{"formula": "BaSm₂S₄", "sg": "No. 62", "case": "(100)-oriented surface, top layer Ba, then S", "xc": "r2SCAN+rVV10", "surface formation energy [J m⁻²]": 0.79}
{"formula": "CaSb₂", "sg": "No. 11", "case": "(001)-oriented surface, top layer Sb, then Ca", "xc": "r2SCAN+rVV10", "surface formation energy [J m⁻²]": 0.61}
{"formula": "pseudolyonsite (Cu₃V₂O₈)", "case": "(111)-oriented surface, top layer O (out of 3 O), then Cu, O, 2 O (out of 3 O) and V", "xc": "r2SCAN", "surface formation energy [J m⁻²]": 0.68}
{"formula": "rhombohedral Sb2Se3", "sg": "R-3m", "case": "(01-111) surface, ending in Se (out of SbSe) over Sb (out of SbSe) and Se", "xc": "r2SCAN+rVV10", "surface formation energy [J m⁻²]": 0.27}